Formula & Case & Method & Result \\
\hline
2×1-reconstructed clean Si(001) surface at +1.5% biaxial in-plane strain & reaction SiH2Cl2(g) → SiH2Cl* + Cl* (dissociative adsorption; the two halves go to the two atoms of one dimer) at whichever two nearby dimer atoms give the lowest path (bare Si and bare Si), in-plane supercell area 2.44 nm² & r2SCAN+rVV10 & difference in zero-point energy between the transition state and the adsorbed state 0.00 eV; ZPE correction to the transition state energy, referenced to the separated reactants 0.01 eV; ZPE correction to the adsorption energy of the unreacted adsorbed state 0.02 eV; ZPE(product) − ZPE(separated reactants) 0.02 eV \\
α-cristobalite SiO2(101) with 4.9 single silanols per nm² & etch step (*O)2HfF2 + H2O(g) → (*O)HfF2(OH) + *OH (H2O breaking the Hf-O back bond; once the site has reacted with 1 HF; Hf in place of the reacting Si atom; the site also has a dative bond to *OH), 1.63 nm² cell & r2SCAN+rVV10 & change in zero-point energy from the adsorbed reactant to the transition state -0.04 eV; zero-point energy correction to the TS energy with respect to the isolated reactants 0.06 eV; zero-point energy correction to the adsorption energy prior to reaction 0.1 eV; ZPE correction to ΔE$_{rxn}$ (product relative to separated reactants) 0.07 eV \\